{"compound": "InSnBi", "space_group": "I4mm, #107", "method": "PET-OMat-S (machine-learned potential)", "arithmetic mean of the Voigt and Reuss shear moduli [GPa]": 5.75, "polycrystalline Young's modulus (Hill) [GPa]": 16.50, "elastic stiffness coefficient c11 [GPa]": 45.87, "elastic stiffness coefficient c12 [GPa]": 40.17, "elastic stiffness coefficient c13 [GPa]": 39.22, "elastic stiffness coefficient c33 [GPa]": 57.42}
{"compound": "MnIr8", "space_group": "I4/mmm", "system": "neutral N interstitial, 27-atom cell, Mn-rich", "method": "SevenNet-0 (machine-learned potential)", "E_f [eV]": 1.40}
{"compound": "Sr2Sb2Te", "space_group": "I4/mmm", "system": "(101) surface, 8.3 Å film", "method": "SevenNet-l3i5 (machine-learned potential)", "γ_surf [J/m²]": 0.19}
{"compound": "CoAu2Cu3Sn6", "space_group": "P3m1, #156", "system": "Cd dopant on a Cu site (next to 1 Co, 1 Cu and 6 Sn), on 1 of 9 sublattice sites", "method": "r²SCAN", "density of states N(E) averaged over approximately EF ± 0.4 eV [states/eV per atom]": 0.418}
{"compound": "CrIr5", "space_group": "P4/mmm, #123", "method": "PBEsol", "lowest zone-center optical phonon frequency (negative if imaginary) [cm-1]": 83.71}
{"compound": "Ge5SiC2", "space_group": "Pm, #6", "method": "PBEsol", "calculated band gap Eg [eV]": 0.00}
{"compound": "Ag3TeS3", "space_group": "P21/m, #11", "system": "neutral vacant S site (site 1 of 3), 28-atom supercell, referenced to the pure elements", "method": "LDA", "remark": "doubtful: it includes the strain energy of another functional's geometry", "E_f [eV]": 1.25}
{"compound": "BaRh2Zn2", "space_group": "I4/mmm, #139", "system": "Cs dopant on a Ba site, on 1 of 5 sublattice sites", "method": "MACE-MPA-0 (machine-learned potential)", "ΔE_sub [eV]": 2.04}
{"compound": "TiNb2Ru6Al3", "space_group": "I4/mmm", "system": "neutral Ru vacancy (next to 4 Al and 4 Nb), 24-atom cell", "method": "GAM", "density of states N(E) averaged over approximately EF ± 0.4 eV [states/eV per atom]": 0.441}
{"compound": "LaScPd2", "space_group": "P4/mmm", "system": "(110) surface, 4.8 Å film", "method": "r²SCAN+SOC", "density of states N(E) averaged over approximately EF ± 0.2 eV [states/eV per atom]": 0.721}
{"compound": "B2 iron monoaluminide", "system": "Ru dopant on an Al site, on 1 of 16 sublattice sites", "method": "r²SCAN", "remark": "doubtful", "density of states N(E) averaged over approximately EF ± 0.4 eV [states/eV per atom]": 0.645, "near-EF spin polarization [%]": -33.63, "total magnetic moment per cell [μB]": 14.14, "maximum local spin moment [μB]": 2.332}
{"compound": "WIr", "system": "(110)-cut slab, ~8 Å thick, outermost Ir replaced by Pt", "method": "PBEsol", "calculated band gap Eg [eV]": 0.00}
{"compound": "Ca2MgTe2S", "space_group": "Immm, #71", "method": "PBEsol", "volume [Å3/atom]": 26.8}
{"compound": "Zr6CuBi2", "space_group": "P-62m", "system": "Pb substituting for Bi, 25% Pb", "method": "HSE06", "density of states N(E) averaged over approximately EF ± 0.4 eV [states/eV per atom]": 0.609}
{"compound": "TiTaFeCo", "space_group": "F-43m, #216", "method": "r²SCAN+rVV10", "density of states N(E) averaged over approximately EF ± 0.4 eV [states/eV per atom]": 0.604, "near-EF spin polarization [%]": 62.57, "maximum local spin moment [μB]": 1.445}
{"compound": "CaPt7Sb2P2", "space_group": "I4/mmm, #139", "system": "Pb dopant on a Sb site, on 1 of 4 sublattice sites", "method": "SCAN+rVV10", "remark": "doubtful: it includes the strain energy of another functional's geometry", "ΔE_sub [eV]": 0.55}